| Formula | Case | Method | Remark | Piezoelectric constant e33 [C/m²] | Piezoelectric constant e31 [C/m²] | Piezoelectric constant e15 [C/m²] | Piezoelectric constant e31,f of a clamped film [C/m²] |
|---|---|---|---|---|---|---|---|
| Gd-doped wurtzite AlN with Gd on 33.3% of cation sites | (0001)-oriented film at 0% biaxial strain, single Al32Gd16N48 special quasirandom structure, monodomain | DFT-PBEsol | not checked against measurements | 1.93 | -0.77 | -0.45 | -1.80 |